ZrTiSi in P-62m was studied in DFT-HSE06, where its density of states within about 0.2 eV of the Fermi energy equals 0.403 states/eV per atom, its shear modulus (VRH average) equals 97.30 GPa, its aggregate Young's modulus Y (VRH) equals 239.9 GPa, its elastic modulus C11 equals 285.3 GPa, its elastic modulus C12 equals 71.39 GPa and its elastic modulus C13 equals 109.2 GPa.

Fe3CoPt2 in C2/m was studied in DFT-r2SCAN, where its minimum optical phonon frequency ω_min at the Γ point (imaginary modes negative) equals 55.83 cm^-1.